* Ca2Pd3Bi in R-3m, neutral Pd_Bi, 24-atom cell: rev-vdW-DF2 electronic DOS in a window of about ±0.4 eV centered on the Fermi energy 0.438 states/eV per atom
* Heusler NbCo2Al in Fm-3m, Ge_Al, 1 in 8: r2SCAN+rVV10 electronic DOS in a window of about ±0.4 eV centered on the Fermi energy 0.198 states/eV per atom, degree of spin polarisation around EF 94.26 %, net spin magnetization integrated over the cell 17 μ_B, largest atomic spin magnetic moment 1.236 μ_B
* Sn3GeSi2 in Cm: r²SCAN electronic DOS in a window of about ±0.4 eV centered on the Fermi energy 0.057 states/eV per atom
* CoNi2Cu3Al6 in Cmmm, Cd_Al (8-fold site), 16.7% Cd: HSEsol electronic DOS in a window of about ±0.4 eV centered on the Fermi energy 0.227 states/eV per atom, degree of spin polarisation around EF -9.50 %, net spin magnetization integrated over the cell 1.097 μ_B, largest atomic spin magnetic moment 1.282 μ_B
* LaScAgGa in F-43m: r²SCAN electronic DOS in a window of about ±0.4 eV centered on the Fermi energy 0.799 states/eV per atom
* Ag4Cu5 in C2/m: WC electronic DOS in a window of about ±0.4 eV centered on the Fermi energy 0.284 states/eV per atom
* CaMg2Au2 in P2/m, Ni_Au, 1 in 12: PBEsol electronic DOS in a window of about ±0.4 eV centered on the Fermi energy 0.467 states/eV per atom
* La2Rh3PtP4 in C222, Au_Rh (4-fold site), 1 in 9: vdW-DF3-opt2 electronic DOS in a window of about ±0.4 eV centered on the Fermi energy 0.424 states/eV per atom
* SrCaPd4In2 in P-6m2, neutral V_In, 32-atom cell: mBEEF electronic DOS in a window of about ±0.4 eV centered on the Fermi energy 0.422 states/eV per atom
* Ta2W4CN5 in P3m1, neutral V_W (site 1 of 4), 48-atom cell: optB88-vdW electronic DOS in a window of about ±0.4 eV centered on the Fermi energy 0.322 states/eV per atom
* rock-salt NbC in Fm-3m, Pb substituting for Nb, 1 in 16: r²SCAN electronic DOS in a window of about ±0.4 eV centered on the Fermi energy 0.354 states/eV per atom
* Hf3Ti2N5 in I4/mmm: r2SCAN+D3(BJ)-ATM electronic DOS in a window of about ±0.4 eV centered on the Fermi energy 0.386 states/eV per atom